Computed values

Calculations on BeCdSeTe in P3m1, #156 with DFT-PBEsol yield a min. optical phonon freq. at Γ (imag. as negative) of 48.31 cm^-1. With HSE06+D3(BJ), we obtain for CTe2 in Pbcn a calculated min. direct gap of 1.085 eV and a directionally averaged hole effective mass (harmonic mean) of 0.281 m_0. Calculations on Y4SeS4 in C2/m, #12 with DFT-PBEsol yield a density of states within about 0.2 eV of the Fermi energy of 0.373 states/eV per atom. With DFT-r2SCAN, we obtain for Ta5CN4 in R-3m (at 6 GPa) a V/N of 11 Å3/atom. With MACE-MPA-0 (machine-learned potential), we obtain for Li4CdN2 in C2/m, #12 a min. optical phonon freq. at Γ (imag. as negative) of 126.3 cm^-1. Calculations on Li2SnF6 (lithium hexafluorostannate) in P321, #150 (ε_biax = -1% in the (10-10) plane) with DFT-r2SCAN (remark: doubtful: the cell may not be fully relaxed) yield a V/N of 11 Å3/atom. Calculations on CsMg2Zn2As3 in Pmmm, #47 with PET-MAD-S 1.6 (machine-learned potential) yield a bulk modulus B of 33 GPa. Calculations on Pb2ScTaO6 in P4/mmm with vdW-DF-C09 yield a calculated electronic band gap of 2.0 eV.